Calculated properties

compound & symmetry & system & functional & remark & result \\
\hline
Si$_2$CGe & R3m & - & DFT-r2SCAN & - & density of states within about 0.4 eV of the Fermi level 0.157 states/eV per atom \\
Ge$_2$HfSiN$_4$O$_2$ & P1 & - & DFT-HSE06 & doubtful: it includes the strain energy of another functional's geometry & energy of mixing from GeSiN2O and GeHfN2O in the Cm structure 25.59 meV/atom \\
ZrVC2 & R-3m & (11-20) surface, 7.8 Å film & DFT (LDA) & - & density of states within about 0.2 eV of the Fermi level 0.376 states/eV per atom \\
TiSSe & P3m1 & sheet, 1 layer & DFT (LDA) & - & density of states within about 0.2 eV of the Fermi level 0.275 states/eV per atom \\
TiMo7N8 & P3m1 & neutral Mo vacancy (site 1 of 3), 32-atom cell & DFT-r2SCAN & - & density of states within about 0.4 eV of the Fermi level 0.414 states/eV per atom \\
TiCo3 & - & (111) film, about 8 Å thick, with Pt for the outermost Co & DFT-PBEsol & - & density of states within about 0.2 eV of the Fermi level 0.890 states/eV per atom; spin polarisation near the Fermi level -42.61 %; largest spin moment on one atom 1.065 μB \\
Pt2Ni3Cu & P2/m & (001) surface, 18.7 Å film & DFT (LDA) & - & work function 5.75 eV \\
Cd$_2$MgO$_3$(11-20) surface & P3m1 & 8.7 Å thick film & DFT-PBE & - & electron affinity 4.57 eV \\